At the HSE06 level, Nb on Zr's site in ZrO2 (P42/nmc) shows a transition level above valence band (+1/0) of 3.89 eV, a transition level below conduction band (+1/0) of 1.83 eV, a transition level above valence band (0/-1) of 4.45 eV and a transition level below conduction band (0/-1) of 1.27 eV. At the r2SCAN+rVV10 with HSE06 band edges level, Mg_In in ScInS3 (No. 36) shows a zero phonon line (electron capture at charge 0) of 2.43 eV, a relaxation energy (electron capture at charge 0) of 0.49 eV, a mean phonon energy (electron capture at charge 0) of 32 meV, a lower bound on the Huang Rhys factor (electron capture at charge 0) of 15.6, a classical barrier to nonradiative capture (electron capture at charge 0) of 1.91 eV and an emission peak if radiative (electron capture at charge 0) of 1.94 eV. According to r2SCAN+rVV10, Ba4PdAs (No. 10) has a layer spacing in the crystal of 7.76 Å and a shortest contact between layers of 5.06 Å. According to r²SCAN, the (111) surface of Ru2CrGe (Fm-3m) (ending in half a plane of Ru over Ge) has a work function of 4.4 eV.